When a (10-10) slab of SnHgCa (with a thickness of about 8 Å) is calculated with r²SCAN, the work function φ is 4.1 eV.